Computed values

At the r²SCAN level, Li2BC (space group R-3m) shows a net spin moment of 0.00 Bohr magnetons per atom.

At the r²SCAN+rVV10 level, Hg3SbF6 (space group P-3m1) shows a net spin moment of 0.00 Bohr magnetons per atom.